Computed values

The (100) surface of tetragonal TaNb<sub>8</sub> (space group I4/mmm) (film 4.9 angstroms in thickness) was studied in PBEsol (remark: doubtful), where its density of states within about 0.2 eV of the Fermi energy equals 0.793 states/eV per atom. The (110) surface of Hf4RuZn3 (space group P4/mmm) (11.5 Å film) was studied in HSEsol, where its density of states within about 0.2 eV of the Fermi energy equals 0.554 states/eV per atom.